First-principles data

Y3PtIn3Sn2, (10-10) film, about 13 Å thick (on the ordered crystal's own axes), with Ge for the outermost Sn by PBEsol -> average DOS within approximately ±0.2 eV of the Fermi level 0.391 states/eV per atom
InPdTi, slab model of the (10-10) surface, about 8 Å thick, with magnesium in place of the outermost indium by optB88-vdW -> average DOS within approximately ±0.2 eV of the Fermi level 0.953 states/eV per atom